{"compound": "KPt2N", "space_group": "P4/mmm, No. 123", "method": "DFT (r2SCAN)", "density [g/cm3]": 8.55, "cohesion energy [eV per atom]": 4.16, "Fermi-level density of states [per eV per atom]": 0.61}
{"compound": "SbTeBr", "space_group": "Pnma, No. 62", "method": "r²SCAN+rVV10", "density [g/cm3]": 5.56, "energy relative to the most stable decomposition products [meV/atom]": 10, "cohesion energy [eV per atom]": 2.64}
{"compound": "NaAu", "space_group": "P63/mmc, No. 194", "method": "DFT-PBEsol", "density [g/cm3]": 8.69, "Fermi-level density of states [per eV per atom]": 0.28}
{"compound": "Sc3P2", "space_group": "Pnma, No. 62", "method": "DFT (r2SCAN)", "density [g/cm3]": 3.46, "energy relative to the most stable decomposition products [meV/atom]": -24, "cohesion energy [eV per atom]": 5.20, "Fermi-level density of states [per eV per atom]": 0.51}
{"compound": "ordered NaTa0.5Nb0.5O3", "space_group": "R-3, No. 148", "method": "DFT (r2SCAN)", "density [g/cm3]": 5.39, "energy relative to the most stable decomposition products [meV/atom]": 15, "cohesion energy [eV per atom]": 6.16}
{"compound": "Na7As3H2", "space_group": "I4/mmm, No. 139", "method": "DFT-PBEsol", "density [g/cm3]": 2.45}
{"compound": "CaInSn2", "space_group": "P4/mmm, No. 123", "method": "DFT-PBE", "density [g/cm3]": 6.02, "energy relative to the most stable decomposition products [meV/atom]": -1, "cohesion energy [eV per atom]": 3.01, "Fermi-level density of states [per eV per atom]": 0.52}
{"compound": "RbNa2AuO2", "space_group": "Pnnm, No. 58", "method": "DFT (r2SCAN)", "density [g/cm3]": 5.31, "energy relative to the most stable decomposition products [meV/atom]": -17, "cohesion energy [eV per atom]": 3.19}
{"compound": "YIr4Cd", "space_group": "F-43m", "method": "DFT-PBE", "density [g/cm3]": 15.21, "cohesion energy [eV per atom]": 6.08, "Fermi-level density of states [per eV per atom]": 1.11}
{"compound": "GeO2", "space_group": "Pna21, No. 33", "method": "r²SCAN+rVV10", "density [g/cm3]": 3.94, "energy relative to the most stable decomposition products [meV/atom]": 129, "cohesion energy [eV per atom]": 5.03, "measured": "GeO2 (phase not stated): density = 4.228 g/cm³ (298 K), cohesive energy = 5.01 eV per atom (heats of formation)"}
{"compound": "RbS3", "space_group": "C2", "method": "r²SCAN+rVV10", "density [g/cm3]": 2.54, "cohesion energy [eV per atom]": 3.14}
{"compound": "ScZr2Co3", "space_group": "P-3m1", "method": "DFT (r2SCAN)", "density [g/cm3]": 6.91, "energy relative to the most stable decomposition products [meV/atom]": -7, "cohesion energy [eV per atom]": 5.27, "Fermi-level density of states [per eV per atom]": 0.44}
{"compound": "Na3H3Se2S", "space_group": "P21/m, No. 11", "method": "r²SCAN+rVV10", "density [g/cm3]": 2.68, "energy relative to the most stable decomposition products [meV/atom]": 3, "cohesion energy [eV per atom]": 2.84}
{"compound": "Ba2Ge", "space_group": "Pnma, No. 62", "method": "r²SCAN+rVV10", "density [g/cm3]": 5.05, "energy relative to the most stable decomposition products [meV/atom]": -71, "cohesion energy [eV per atom]": 3.50}
{"compound": "NaAlS2", "space_group": "C2/c", "method": "r²SCAN+rVV10", "density [g/cm3]": 2.25, "energy relative to the most stable decomposition products [meV/atom]": -50, "cohesion energy [eV per atom]": 4.18}
{"compound": "CaTl3", "space_group": "Pm-3m, No. 221", "method": "DFT (r2SCAN)", "density [g/cm3]": 9.66, "cohesion energy [eV per atom]": 2.37, "Fermi-level density of states [per eV per atom]": 0.479}
{"compound": "Zr6CoAl2", "space_group": "P-62m", "method": "DFT (r2SCAN)", "density [g/cm3]": 6.04, "energy relative to the most stable decomposition products [meV/atom]": 9, "cohesion energy [eV per atom]": 5.45, "Fermi-level density of states [per eV per atom]": 0.99, "measured": "density = 6.08 g/cm³ (β1-K2UF6 type, X-ray density, X-ray powder diffraction)"}
{"compound": "Sc4B3C", "space_group": "R-3m, No. 166", "method": "DFT (r2SCAN)", "density [g/cm3]": 3.39, "energy relative to the most stable decomposition products [meV/atom]": 30, "cohesion energy [eV per atom]": 5.98, "Fermi-level density of states [per eV per atom]": 0.55}
{"compound": "NiP4", "space_group": "P21, No. 4", "method": "DFT (r2SCAN)", "density [g/cm3]": 3.69, "energy relative to the most stable decomposition products [meV/atom]": 212, "cohesion energy [eV per atom]": 3.69, "Fermi-level density of states [per eV per atom]": 0.02}
{"compound": "NaReO3", "space_group": "Pm-3m, No. 221", "method": "r²SCAN+rVV10", "density [g/cm3]": 7.58, "energy relative to the most stable decomposition products [meV/atom]": 2, "cohesion energy [eV per atom]": 5.42, "Fermi-level density of states [per eV per atom]": 0.29}
{"compound": "RbHgAs", "space_group": "P63/mmc, No. 194", "method": "r²SCAN+rVV10", "density [g/cm3]": 6.37, "energy relative to the most stable decomposition products [meV/atom]": -35, "cohesion energy [eV per atom]": 1.99, "Fermi-level density of states [per eV per atom]": 0.03}
{"compound": "NaLa3I4", "space_group": "P-3m1, No. 164", "method": "DFT (r2SCAN)", "density [g/cm3]": 5.92, "energy relative to the most stable decomposition products [meV/atom]": 41, "cohesion energy [eV per atom]": 3.51, "Fermi-level density of states [per eV per atom]": 0.34}
{"compound": "Rb3Ga4AsBr12", "space_group": "I23", "method": "r²SCAN+rVV10", "density [g/cm3]": 4.07, "energy relative to the most stable decomposition products [meV/atom]": 18}
{"compound": "LiBeSb", "space_group": "F-43m, No. 216", "method": "DFT-PBEsol", "density [g/cm3]": 4.61}